Computed values

Compound & Space group & System & Theory & Remark & Effective mass of electrons [m₀] \\
\hline
cubic Sr$_{4}$Cl$_{5}$F$_{3}$ & P$\bar{4}$3m, #215 & - & DFT (PBEsol) & - & 0.44 \\
monoclinic InSc$_{5}$N$_{6}$ & C2/m, #12 & - & DFT (PBEsol) & - & 0.32 \\
orthorhombic SnGeSi$_{4}$ & C222$_{1}$, #20 & - & DFT-LDA & - & 0.26 \\
tetragonal Hf$_{2}$InCsO$_{6}$ & P4/mmm, #123 & at 3 GPa & DFT (PBE) & doubtful: the gap is so narrow that the bands may be inverted & 0.27 \\
rhombohedral Ga$_{4}$Cl$_{7}$ & R$\bar{3}$m, #166 & at 2 GPa & r2SCAN meta-GGA & - & 0.63 \\
LaCo3B4O12 & R32 & - & LAK & - & 2.25 \\
Ge3Si3N8 & Imm2 & - & DFT (PBE) & - & 0.38 \\
triclinic NbTaAl$_{2}$N$_{4}$O$_{2}$ & P1, #1 & -2% biaxial strain in the (001) plane & DFT (PBE) & doubtful & 3.41 \\
orthorhombic TiSnPb$_{2}$O$_{6}$ & Amm2, #38 & - & DFT (PBE) & - & 0.43 \\
GeSi2N4 & Pm & - & GFN1-xTB (tight binding) & doubtful & 1.32 \\
rhombohedral Nb$_{2}$KNaO$_{6}$ & R3, #146 & - & mBJ & - & 0.86 \\
GaAlPSb & Pmm2 & - & DFT (PBEsol) & doubtful: the gap is so narrow that the bands may be inverted & 0.15 \\
trigonal B$_{3}$AlN$_{2}$P$_{2}$ & P3m1, #156 & - & DFT (PBEsol) & - & 0.41 \\
monoclinic Pb$_{2}$TeSeO$_{6}$ & Pm, #6 & - & DFT (PBEsol) & doubtful & 0.57 \\
GeSi2 & C2/m & - & DFT (PBE) & doubtful & 0.19 \\
W3MoS4Se4 & P3m1 & -1% biaxial strain in the (0001) plane & DFT (PBEsol) & - & 0.50 \\